compound  space group  system  method  remark  relative decrease in lattice thermal conductivity κL at room temperature [%]  additional thermal resistivity at room temperature [m K/kW]
4H-silicon carbide  #186  Al-on-C substitution (AlC), 4H polytype, hexagonal (h) C site, charge +1, 2 unpaired electrons, no free-carrier scattering, 1e20 defects/cm³, averaged over directions  PBEsol (partly with r2SCAN force constants) + T-matrix and Boltzmann transport  the same calculation in r2SCAN missed its lab check on dopants that give free carriers; the defect's scattering is probably a little low; leaves out scattering by the defect's spin or reorientation; from a small supercell, whose images affect the defect strongly; sensitive to a small gap between the defect's levels  67  4.8
diamond (carbon)  -  Zr substitutional (ZrC), neutral, 1e20 defects/cm³  PBEsol (partly with r2SCAN force constants) + T-matrix and Boltzmann transport  the same calculation in r2SCAN missed its lab check; from a small supercell, whose images affect the defect strongly  82  1.9
α-Ga2O3  R-3c  Ge on Ga's site, charge +1, no free-carrier scattering, 1e20 defects/cm³, averaged over directions  PBEsol (partly with r2SCAN force constants) + T-matrix and Boltzmann transport  the same calculation in r2SCAN missed its lab check on dopants that give free carriers; the defect's scattering is probably a little low  1.5  1.0